DFT results

With r2SCAN, we obtain for interstitial iodine (I_i) diffusion in iridium monosilicide (IrSi) (space group Pnma) (at rest I takes a site of Si and pushes that atom out, at the highest saddle for diffusion within the (100) plane, I next to 2 Ir and 5 Si, host Ir/Si displaced off the lattice sites) a ħω_min of the three I normal modes (frozen host) of 20 meV, a second-lowest of the three local vibrational mode energies of I (host atoms fixed) of 26 meV and a vibrational quantum hν of I in a rigid host (stiffest of three modes) of 28 meV.